HSE06 gives V_O⁰ in TlSbTeO6 (#149) (relative to the pure elements, supercell of 27 atoms) (remark: doubtful: it includes the strain energy of another functional's geometry) an E_form of 2.63 eV.
AM05 predicts that La2CuZnSi2(11-20) (#187) (8.3 Å thick layer) has a work function Φ of 2.94 eV.
r2SCAN predicts that SrCoZnP (#129) has a density of electronic states g(E) within roughly 0.4 eV on either side of the Fermi level of 0.481 states/eV per atom, a spin polarization P close to the Fermi level of 19.93 % and a largest single-site spin moment (m_max) of 0.584 Bohr magnetons.
PBEsol gives Cd_Zn⁰ (next to 4 S) in Cd5Zn2S6Se (#160) (42-atom host supercell) a computed largest spacing between adjacent energy levels near the Fermi level of 1.066 eV and a computed energy of the lowest unoccupied state relative to the highest occupied state of 1.066 eV.
MACE-MPA-0 (machine-learned potential) predicts that Cu substituting for Zn in Sc2RuZn2 (I4/mmm) (1 in 10) has a substitution energy of -0.04 eV.
PBEsol predicts that a neutral Ca interstitial in CaIn2Ga2 (I4/mmm) (25-atom cell, from the pure elements) has an E_form of 1.00 eV.
PBEsol predicts that As substituting for Te (site 2 of 3) in Cd8Se3Te5 (Cm) (1 in 10) has a computed largest spacing between adjacent energy levels near the Fermi level of 0.392 eV and a computed energy of the lowest unoccupied state relative to the highest occupied state of 0.000 eV.
PET-OMat-S (machine-learned potential) gives Sn_Cu in cuprite (dicopper oxide) (on 1 of 16 sublattice sites) a substitution energy of 0.10 eV.
r2SCAN gives Cl_O (4-fold site) in Ca5Ir3O12 (#189) (on 1 of 24 sublattice sites) a substitution energy of 1.34 eV.
PET-MAD-S 1.6 (machine-learned potential) gives WTiMo2Se7S (#1) (pair arrangement: intermediate) (remark: doubtful: it includes the strain energy of another functional's geometry) a pair interaction energy E_int (negative values indicate attraction) of 0.070 eV.
optB88-vdW gives Y5Ga3Ge (#8) (remark: doubtful: it includes the strain energy of another functional's geometry) a formation enthalpy of -0.68 eV/atom.
PET-OMat-S (machine-learned potential) gives Mg_Ni⁰ in MgTiNi (#129) (relative to the pure elements, supercell of 24 atoms) an E_form of 1.37 eV.
r2SCAN+SOC predicts that Sc_Sr in tetragonal SrCuO2 (on 1 of 8 sublattice sites) (remark: doubtful) has a substitution energy of -1.62 eV.
PET-OMat-S (machine-learned potential) gives a neutral K vacancy (site 1 of 2) in K2NaInI4 (P2/m) (32-atom cell, from the pure elements) an E_form of 2.61 eV.
HSE06 predicts that W_Bi in YCd2BiO6 (#146) (on 1 of 4 sublattice sites) (remark: doubtful: it includes the strain energy of another functional's geometry) has a substitution energy of -4.41 eV.
WC predicts that MnCr2WO8 (#65) (remark: not the ground state) has a density of electronic states g(E) within roughly 0.4 eV on either side of the Fermi level of 0.390 states/eV per atom, a spin polarization P close to the Fermi level of 59.57 % and a largest single-site spin moment (m_max) of 3.052 Bohr magnetons.